DFT results

compound, space group, theory, result
CaZnP, C2/m, r²SCAN, energy above the hull (EAH) 75 meV/atom; cohesive energy (E_coh) 3.22 eV per atom; density ρ 3.58 g cm⁻³
TlH2AsO4, Fdd2, r²SCAN, energy above the hull (EAH) 0.0 meV/atom; cohesive energy (E_coh) 3.80 eV per atom; density ρ 5.04 g cm⁻³; spin-orbit-corrected formation energy per atom -1.154 eV per atom